Mg₅Pt₂ intermetallic (C2/c, no. 15), (001) face, 11.2 Å film
functional: HISS
DOS within ~0.2 eV of EF: 0.323 states/eV per atom

LuPdAl intermetallic (P-62m, no. 189)
functional: DFT-r2SCAN
remark: doubtful
DOS within ~0.2 eV of EF: 0.575 states/eV per atom

AsSU (100) surface (I4/mmm, no. 139), 7.6 Å film
functional: DFT-r2SCAN
DOS within ~0.2 eV of EF: 0.695 states/eV per atom
spin polarization near EF: 86.79 %
largest on-site spin moment: 2.191 μ_B

V5Ir4Pt (P4/mmm), (101) surface, 10.7 Å film
functional: DFT-HSE06
DOS within ~0.2 eV of EF: 0.510 states/eV per atom

β-LiSn (001) surface, 10.7 Å film
functional: DFT-r2SCAN
remark: doubtful
DOS within ~0.2 eV of EF: 0.416 states/eV per atom

TiNb₂Mo₃ intermetallic (Amm2, no. 38), (110) face, 7.8 Å film
functional: vdW-DF3-opt2
DOS within ~0.2 eV of EF: 1.193 states/eV per atom

Sc₅Al₃ intermetallic (P4/mmm, no. 123)
functional: v2-sregTM
DOS within ~0.2 eV of EF: 0.866 states/eV per atom

lanthanum tantalum silicide LaTaSi₃, film with its surfaces parallel to the (11-20) planes, about 9 Å thick (on the ordered crystal's own axes), with Ge for the outermost Si
functional: rev-vdW-DF2
DOS within ~0.2 eV of EF: 0.620 states/eV per atom

scandium carbide Sc₂C (R-3m, no. 166)
functional: DFT (LDA)
DOS within ~0.2 eV of EF: 0.886 states/eV per atom
average vF: 1.796 10⁵ m/s

Nb5In (P4/mmm), (110) surface, 7.2 Å film
functional: DFT-HSE06
DOS within ~0.2 eV of EF: 1.040 states/eV per atom

Sc₃Zr intermetallic (P-6m2, no. 187), (11-20) face, 9.8 Å film
functional: rev-vdW-DF2
DOS within ~0.2 eV of EF: 1.821 states/eV per atom

BaAuNiSn₂ intermetallic, film with its surfaces parallel to the (100) planes, about 9 Å thick (on the ordered crystal's own axes)
functional: optB86b-vdW
DOS within ~0.2 eV of EF: 0.717 states/eV per atom

full-Heusler MgPd₂Sb (110) surface, 9.1 Å film
functional: WC
remark: doubtful
DOS within ~0.2 eV of EF: 0.339 states/eV per atom

NbRh, (001) film, about 11 Å thick, with Ta for the outermost Nb
functional: HISS
DOS within ~0.2 eV of EF: 0.488 states/eV per atom

calcium nickel antimonide CaNi₄Sb₂ (P4₂/mnm, no. 136), (100) face, 11.3 Å film
functional: DFT-r2SCAN
DOS within ~0.2 eV of EF: 0.805 states/eV per atom

ScTi₃In₃ intermetallic (P6₃/m, no. 176), (10-11) face, 7.8 Å film
functional: DFT-r2SCAN
DOS within ~0.2 eV of EF: 1.047 states/eV per atom

4H-Ag (11-20) surface, 4.3 Å film
functional: HSE03
remark: doubtful
DOS within ~0.2 eV of EF: 0.412 states/eV per atom

LaNi₂In intermetallic (P6₃/mmc, no. 194), (10-10) face, 11.5 Å film
functional: DFT-r2SCAN
DOS within ~0.2 eV of EF: 0.753 states/eV per atom

In₅Al intermetallic (Cmmm, no. 65), (100) face, 10.1 Å film
functional: DFT-PBEsol
remark: doubtful
DOS within ~0.2 eV of EF: 0.376 states/eV per atom

ordered InP₀.₄Sb₀.₆, film with its surfaces parallel to the (010) planes, about 9 Å thick (on the ordered crystal's own axes)
functional: BEEF-vdW
DOS within ~0.2 eV of EF: 0.594 states/eV per atom

IrCo₂Ga intermetallic (F-43m, no. 216), (110) face, 8.2 Å film
functional: DFT-r2SCAN
DOS within ~0.2 eV of EF: 0.555 states/eV per atom
spin polarization near EF: -35.48 %
largest on-site spin moment: 2.277 μ_B

Co2PtNi3Al6 (P2/m), (100) surface, 18.3 Å film
functional: r2SCAN+rVV10
DOS within ~0.2 eV of EF: 0.378 states/eV per atom
spin polarization near EF: 0.48 %
largest on-site spin moment: 1.278 μ_B

niobium cobalt silicide Nb₂CoSi₂ (C2/m, no. 12), (010) face, 7.3 Å film
functional: HSE12s
DOS within ~0.2 eV of EF: 0.466 states/eV per atom

Ba₆Au₂Al intermetallic (Fmmm, no. 69), (100) face, 11.4 Å film
functional: DFT-PBEsol
DOS within ~0.2 eV of EF: 0.978 states/eV per atom

VMn₂Zn intermetallic (P4/mmm, no. 123), (110) face, 4.1 Å film
functional: EV93
remark: doubtful
DOS within ~0.2 eV of EF: 0.997 states/eV per atom
spin polarization near EF: -33.47 %
largest on-site spin moment: 2.755 μ_B

MoRu7 (P-6m2)
functional: HISS
DOS within ~0.2 eV of EF: 0.668 states/eV per atom

rhodium silicide Rh₂Si (Pnma, no. 62), (010) face, 7.8 Å film
functional: DFT-HSE06
DOS within ~0.2 eV of EF: 0.532 states/eV per atom

Zr₅In intermetallic (Cmmm, no. 65), (100) face, 4.4 Å film
functional: DFT-r2SCAN
DOS within ~0.2 eV of EF: 1.322 states/eV per atom

LaPdAgSn2 (P4/nmm), (100) surface, 4.6 Å film
functional: HISS
DOS within ~0.2 eV of EF: 0.567 states/eV per atom

Sc₄IrCoNi₂ intermetallic (R-3m, no. 166), (11-20) face, 6.6 Å film
functional: DFT-PBEsol
DOS within ~0.2 eV of EF: 0.737 states/eV per atom

VNi₃ intermetallic (Pmmn, no. 59), (100) face, 6.1 Å film
functional: r2SCAN+rVV10
DOS within ~0.2 eV of EF: 0.614 states/eV per atom

TaNb2O6 (P42/mnm), (001) surface, 8.7 Å film
functional: DFT-HSE06
DOS within ~0.2 eV of EF: 0.307 states/eV per atom